Simulation summary

GaAlSe3 [R3c, rhombohedral] was studied in r²SCAN (remark: doubtful: it includes the strain energy of another functional's geometry), where its formation energy equals -0.71 eV atom⁻¹.
Within PBE, SnGe2SeTe2 [P3m1, trigonal] (remark: without LO-TO splitting) is found to have a highest optical phonon frequency at Γ of 172 cm-1.
the lithium niobate-type ZnGeO3 (11-20) surface (film 10.2 angstroms in thickness) was studied in PBE+D3, where its ionisation energy equals 7.01 eV.
Within PBEsol, the (10-10) surface of MnPdGe [P-62m] (10.2 Å film) is found to have a surface energy σ of 1.61 J/m².
Within PBE+D4, the (010) surface of BiSbO4 [Cmmm] (3.7 Å film) is found to have an EA of 5.64 eV.
Within SevenNet-0 (machine-learned potential), CoB [Pnma, orthorhombic] is found to have a formation energy of -0.44 eV atom⁻¹.
the β-Sn (100) surface (film 8.7 angstroms in thickness) was studied in PBEsol, where its work function Φ equals 4.23 eV. Experimentally, it has a work function of 4.4 eV ((100) face).
Within PBEsol, the ScCuSi (10-10) surface [P-62m, hexagonal] (film 16.4 angstroms in thickness) is found to have a work function Φ of 3.20 eV.
A neutral N vacancy (next to 3 Cr and 3 Mo) in WMo2CrN4 [P-3m1] (32-atom cell, from the pure elements) was studied in SevenNet-l3i5 (machine-learned potential), where its ΔEf equals 1.85 eV.
An ultrathin sheet of CrGaS2Br2 [Pmm2, orthorhombic] (1 ML) was studied in HSE06, where its magnetization M equals 0.50 μB/atom.
TiGeO4 [Cmmm, orthorhombic] was studied in rigid-ion Morse (force field), where its atomic volume equals 9.9 A^3/atom.
HfZr2N3 [Immm] was studied in PBEsol, where its DOS within ~0.2 eV of EF equals 0.318 states/eV per atom.
Within PBE, Sb substituting for Bi in Li2MgBi [P4/mmm] (1 in 8) (remark: doubtful) is found to have a DOS within ~0.4 eV of EF of 0.257 states/eV per atom.
Within LDA, HfSn3Se3S5 [Cm] (remark: doubtful: the gap is so narrow that the bands may be inverted) is found to have an electron band mass of 0.59 mₑ.
Within PBEsol, the (001) surface of ε-Ti2N [P42/mnm] (6.0 Å film) is found to have a surface energy σ of 2.99 J/m².
A neutral missing Au atom (next to 2 Ag, 6 Au and 3 In) in Au3AgIn [P3m1, trigonal] (30-site supercell, all Δμ = 0 relative to the elemental phases) was studied in r²SCAN, where its ΔEf equals 0.70 eV.